DFT results

## orthorhombic CuTa2O6 (Cmmm, orthorhombic)
r2SCAN+U+rVV10 results
crystal density: 8.30 g/cm3